Calculated properties

| compound | space group | method | V/N [Å³ per atom] |
|---|---|---|---|
| SbSeCl | P21/m | MACE-MPA-0+D3(BJ) (machine-learned potential) | 28.4 |
| ZrNi4P2 | #136 | PBEsol | 11.9 |